Compound  Space group  Case  Functional  Computed band gap [eV]
InAlPAs  Pmm2  -1.2% biaxial strain in the (001) plane  GW (G₀W₀@PBE)  1.53